- perovskite CaNbO3: isotropic Eliashberg theory in r²SCAN isotropic Eliashberg Tc 0.2 K
- N2SmTh (space group R-3m): r²SCAN+rVV10 (remark: 4f moments left out) net magnetization 0.00 μB per atom
- TiW7 (space group Im-3m): DFT-r2SCAN minimum plasma frequency over all directions 5.82 eV, free-carrier plasma frequency along the direction where it is highest 5.82 eV, plasma energy along the a direction 5.82 eV, b-axis plasma frequency 5.82 eV, plasma frequency along the c axis 5.82 eV, rms Fermi velocity 7.71 10⁵ m/s
- BaO12Sr3Ti4 (space group I4mm): r²SCANh, of the electrons alone, at long wavelengths birefringence 0.056, index of refraction 2.263
- AlN2Zr4 (space group P63/mmc): DFT-r2SCAN (remark: the magnetic order is undecided) net magnetization 0.09 μB per atom
- CrMnTi (space group Amm2): DFT-r2SCAN V/N 13.7 Å³/atom
- Fe3GaGe2 (space group P6/mmm): DFT-r2SCAN crystal density 7.29 g/cm³, energy relative to the most stable decomposition products 1 meV per atom, cohesive energy Ec 4.18 eV per atom, N(EF) 0.30 per eV per atom
- NdOSbZn (space group P4/nmm): DFT-HSE06 V/N 20.9 Å³/atom
- MnSn3 (space group P-1): DFT-r2SCAN modulus of elasticity in shear 17 GPa, Young's modulus 45 GPa
- Fe3C-type Pd3Si: DFT-r2SCAN computed Eg 0.00 eV
- AlMoO3 (space group P21/m), temperature: 300, mass of: Mo, mass: 27.0: Boltzmann equation in r²SCAN+U, with Mo's mass set to 27 mean phonon Γ/ω at 300 K (r2SCAN+U BTE, atomic mass of one species altered) 0.71 %, fraction of κL due to wave-like tunneling at 300 K from the r2SCAN+U Boltzmann transport equation with one element's atomic mass altered 0.87 %, proportion of heat-carrying phonon scattering caused by 4-phonon interactions at 300 K (Peierls-Boltzmann equation, r2SCAN with a Hubbard U correction, one element assigned a different mass) 4.0 %, phonon MFP at 50% κL accumulation at 300 K from the r2SCAN+U BTE with the atomic mass of one element modified 87.5 nm
- Re2SeS3 (space group P-1): r²SCAN+rVV10 bulk modulus 57 GPa
- Ba(ClO4)2 (space group Fddd): r²SCAN+rVV10 formation energy -0.82 eV per atom [experimental value: Ba(ClO4)2 (phase not stated): formation enthalpy -806.8 kJ/mol, or -0.7602 eV/atom (298.15 K)]
- Ni6Ti7(20-25) slab (space group R-3m): DFT-r2SCAN surface formation energy 2.29 J m-2
- α-zinc aluminum sulfide: DFT-r2SCAN TDDFT absorption depth at 30.4 nm 114.8 nm, TDDFT absorption depth at 58.4 nm 17.9 nm, reflectivity at 30.4 nm (TDDFT) 0.28 %, reflectivity at 58.4 nm (TDDFT) 11.5 %
- CaSc2O4 (calcium scandium oxide) (space group Pnma), temperature: 300, grain: 20, mass of: Sc, mass: 175.0: Boltzmann equation in r²SCAN, with Sc's mass set to 175 mean phonon thermal conductivity κph for 20 nm grains at 300 K from the Boltzmann transport equation with r2SCAN force constants and an altered mass for one atomic species 3.02 W/(m·K)